First-principles data

We ran optB86b-vdW on r2SCAN geometries on Hf diffusing by the vacancy mechanism in TaN (tantalum nitride) [P-62m, #189] (substitutional on the Ta site, paired with a Ta vacancy, chemical potentials limited by the elemental phases or spontaneous vacancy formation, competing compounds neglected) (remark: the same calculation in r2SCAN missed its lab check; may not be converged with the cell's size; diffusion in real samples may be far faster) and found that its activation energy of diffusion with equilibrium vacancies (Ta-rich) is 6.56 eV and its activation energy of diffusion with equilibrium vacancies (N-rich) is 3.88 eV.
We ran optB86b-vdW on r2SCAN geometries on Ir migration by the vacancy mechanism in TaSi2 [P6222] (on Si's site, paired with a vacancy of Si, rich limits set by the pure elements or spontaneous vacancies, ignoring other compounds) (remark: the same calculation in r2SCAN missed its lab check; diffusion in real samples may be far faster) and found that its activation energy of diffusion with equilibrium vacancies (Ta-rich) is 1.92 eV and its activation energy of diffusion with equilibrium vacancies (Si-rich) is 2.60 eV.